DFT results

a-HfO2 (6.7 F/nm²), surface Hf atom (bonded to 5 O and F, and to F of the adsorbate; 3.4 Å below the adsorbate-free surface's top heavy atom) beside intact adsorbed CHF3, coverage 0.84 per nm² by r²SCAN on r²SCAN+rVV10 geometries (remark: one small patch, and a learned potential made the glass; the surface is metastable, as it has a lower form) -> Bader charge of Hf (ground state) 2.65 e, Bader charge of Hf (with the core hole, counting its charge) 2.79 e